DFT results

Crystal, System, Functional, Remark, ΔE_rxn per additional molecule for a coverage change from 3.94 to 4.51 nm⁻² (exothermic if negative) [eV]
bare Cu(100), "ordered monolayer of the phosphonic acid C8H19O3P (R-PO(OH)2 → RPO3H* + ½ H2, R = octyl)", rev-vdW-DF2, "not checked against measurements; a small difference, which magnifies errors", -3.4